Computed values

ordered Sn₀.₃Ge₀.₃Si₀.₄ (Imm2, orthorhombic)
functional: SCAN
density of electronic states g(E) within roughly 0.2 eV on either side of the Fermi level: 0.062 states/eV per atom